Computed values

Calculations on Al on Ga's site in β-Ga2O3 (space group C2/m) (tetrahedral Ga site, neutral) with PBEsol yield a nearest-neighbor Al–O distance (3 O atoms) of 1.78 Å, a radial force constant kr between Al and each of its 3 nearest O neighbours of 13.0 eV/Å², a d(Al–O) for the 4th nearest O atom of 1.81 Å and an Al–O stretching force constant for the 4th nearest O atom of 10.0 eV/Å².